Q: What does the study of a defect (r²SCAN, against HSE06's band edges) give for Au replacing Ag (AuAg) in Ag₃SbS₄ [Pmn2₁, No. 31]?
A: The defect formation energy E_f (E_F at midgap, most favorable chemical potentials) is 0.61 eV and the defect formation energy at mid-gap on the lowest-energy site under the most favorable growth conditions is 0.61 eV.

Q: What does the study of a defect (r²SCAN+rVV10, against HSE06's band edges) give for interstitial Pd in GaGe2Sb [I-42d]?
A: The defect formation energy E_f (E_F at midgap, most favorable chemical potentials) is 1.55 eV and the energy to form the interstitial from its elemental reservoir at a mid-gap Fermi level is 0.58 eV.

Q: What does the study of a defect (r²SCAN, against HSE06's band edges) give for C replacing P (CP) in ordered CdGeAs₀.₅P₁.₅ [C2, No. 5]?
A: The defect formation energy E_f (E_F at midgap, most favorable chemical potentials) is 2.26 eV and the defect formation energy at mid-gap on the lowest-energy site under the most favorable growth conditions is 2.26 eV.

Q: What does the study of a defect (r²SCAN, against HSE06's band edges) give for Cr replacing Bi (CrBi) in SnBi₁₂O₂₀ [I23, No. 197]?
A: The defect formation energy E_f (E_F at midgap, most favorable chemical potentials) is 1.65 eV.

Task: estimate the the study of a defect (r²SCAN, against HSE06's band edges) result for Sc on Ge's site in Ti3GeO8 [C222].
Answer: defect formation energy E_f (E_F at midgap, most favorable chemical potentials) 0.74 eV

Q: What does the study of a defect (r²SCAN, against HSE06's band edges) give for Cr replacing Si (CrSi) in 6H-carborundum?
A: The defect formation energy E_f (E_F at midgap, most favorable chemical potentials) is 1.84 eV and the defect formation energy at mid-gap on the lowest-energy site under the most favorable growth conditions is 1.82 eV.

Task: estimate the the study of a defect (r²SCAN, against HSE06's band edges) result for an Ag interstitial (Agᵢ) in ordered MgGeAs₁.₅P₀.₅ [C2, No. 5].
Answer: defect formation energy E_f (E_F at midgap, most favorable chemical potentials) 1.60 eV and energy to form the interstitial from its elemental reservoir at a mid-gap Fermi level 1.60 eV

Q: What does the study of a defect (r²SCAN+rVV10, against HSE06's band edges) give for a Ni interstitial (Niᵢ) in Bi₂OS₂ [P4/nmm, No. 129]?
A: The defect formation energy E_f (E_F at midgap, most favorable chemical potentials) is 0.29 eV and the energy to form the interstitial from its elemental reservoir at a mid-gap Fermi level is 0.03 eV.